DFT results

Compound, Symmetry, Case, Theory, Remark, Result
LiMgPtSb, F-43m, "(110) surface, 9.1 Å film", rMS-RPBEl, -, density of states N(E) averaged over approximately EF ± 0.2 eV 0.145 states/eV per atom
Sc4Pd2AuIn, R-3m, "Co substituting for Pd, 1 in 8", GGA-PBEsol, -, substitution energy 1.26 eV
SrCaIn2Al2Te5Se3, P1, -, PET-MAD-S 1.6+D3(BJ) (machine-learned potential), -, VRH shear modulus G 15.60 GPa; Young's modulus (Voigt–Reuss–Hill average) 39.42 GPa; maximum phonon frequency at Γ (simulation cell) 362.9 cm-1; SrCaIn2Al2Te8–SrCaIn2Al2Se8 mixing energy (P422 endmembers as reference) 18.05 meV atom⁻¹; Poisson's ratio (Voigt–Reuss–Hill average) 0.263; isotropic aggregate VP 3.160 km/s
Ga6Ti10C, "P-31m, No. 162", "germanium incorporated on the gallium sublattice, substitution level 1/18", r2SCAN meta-GGA, -, substitution energy -0.73 eV
ReMoS2Te2, "Imm2, No. 44", -, GGA-PBEsol, -, density of states N(E) averaged over approximately EF ± 0.4 eV 0.421 states/eV per atom
BaLi2SiSTe2Se, "Cm, No. 8", -, GGA-PBEsol, -, bulk modulus B 30 GPa
TaNbNi2Al4, Cm, -, r²SCAN+SOC, -, density of states N(E) averaged over approximately EF ± 0.4 eV 0.712 states/eV per atom
V2Se, "P4/nmm, No. 129", "sheet, 1L", TM, doubtful: it includes the strain energy of another functional's geometry, formation energy per atom -0.48 eV/atom
(010)-oriented Ga2NiSc surface, "Cmcm, No. 63", 4.7 Å thick film, HSE06 hybrid DFT, -, calculated band gap 0.00 eV
Hf4C2AsTe, P-6m2, "(11-20) surface, 6.9 Å film", HSE12s, -, calculated band gap 0.00 eV
AlPtZr, "P-62c, No. 190", "palladium incorporated on the platinum sublattice (next to 6 Al and 3 Zr), substitution level 1/12", rev-vdW-DF2, -, density of states N(E) averaged over approximately EF ± 0.4 eV 0.464 states/eV per atom
Lu5SbTeO12, "P1, No. 1", -, HSE06+D3, -, calculated band gap 3.36 eV